First-principles data

Within HSE06 on r2SCAN+rVV10 geometries, an unsupported 8-cation-layer (011) slab cleaved from ferroelectric o-HfO2 (Pca21) (polar axis c, at +3% biaxial strain, with 1 × (OH⁻ added on the positive face and H⁺ added on the negative face) per 39 Å² cell) (remark: not checked against measurements; sensitive to the arrangement of H; the k-mesh can miss a band edge) is found to have an electron affinity χ of the positively poled surface, referenced to the bulk conduction band minimum of 2.34 eV and an electron affinity from the bulk CBM at the negative polar surface of 0.35 eV. a parallel bilayer of InSe sliding from AbbA BccB to AbbA CaaC stacking (sites lettered from the bottom, anions in capitals) was studied in rev-vdW-DF2 (remark: not checked against measurements; sensitive to the choice of valence shells), where its Eb equals 15.84 meV/Å^2, its E_barrier for interlayer sliding equals 19.81 meV per unit cell, its area-normalized sliding barrier equals 1.405 meV/Å^2 and its maximum interlayer shear stress equals 302 MPa. Within transition-state theory on CCSD(T)//PBE0-D3(BJ), the gas-phase reaction Si(NiPr2)(OMe)3 → SiH(OMe)3 + iPrN=CMe2 (remark: not checked against measurements) is found to have a log10 of the high-pressure-limit rate constant in s⁻¹ at 200 °C of -20.1, a log10 of the high-pressure-limit rate constant in s⁻¹ at 300 °C of -14.4 and a log10 of the high-pressure-limit rate constant in s⁻¹ at 400 °C of -10.3. the gas-phase ion-pair formation e⁻ + SnMe3(OCH2CF3) → SnMe2(OCH2CF3)⁺ + CH3⁻ + e⁻ was studied in B2GP-PLYP-D3(BJ)//ωB97X-D3(BJ) (remark: not checked against measurements), where its reaction threshold energy from thermochemistry at 0 K equals 9.48 eV.